encounter complex of the gas-phase protolysis Ta(N(CH$_3$)$_2$)5 + HCOOH → Ta(N(CH$_3$)$_2$)4(HCOO) + HN(CH$_3$)$_2$, spin singlet by ωB97X-D3(BJ) => hydrogen–nitrogen distance for the bond that the reaction forms 1.63 Å, MBO(H–N) for the bond formed during the reaction 0.18
the product complex of the gas-phase protolysis V(N(CH3)2)4 + N2H4 → V(N(CH3)2)3(NH2NH) + HN(CH3)2, doublet by ωB97X-D3(BJ) => hydrogen–nitrogen distance for the bond that the reaction forms 1.02 Å, MBO(H–N) for the bond formed during the reaction 0.95
product complex of the gas-phase protolysis Co(Me-amd)2 + HCOOH → Co(Me-amd)(HCOO) + HMe-amd, quartet; HMe-amd: N,N'-dimethylacetamidine, Me-amd: N,N'-dimethylacetamidinate by ωB97X-D3(BJ) => hydrogen–nitrogen distance for the bond that the reaction forms 1.02 Å, MBO(H–N) for the bond formed during the reaction 0.94
the transition state of the gas-phase protolysis Ru(Me-amd)2(CO)2 + CH3OH → Ru(Me-amd)(CH3O)(CO)2 + HMe-amd, singlet path; HMe-amd: N,N'-dimethylacetamidine, Me-amd: N,N'-dimethylacetamidinate by ωB97X-D3(BJ) => H-N distance (forming bond) 1.66 Å, Mayer bond order of the forming H-N bond 0.08